FeNaP [P4/nmm, No. 129] by r2SCAN-L -> cell volume per atom 16 A^3/atom
Ti3La4O12 [R-3, No. 148], biaxially strained by +1.6% in the (0001) plane by DFT-r2SCAN -> strain along the (0001) plane normal -1.210 %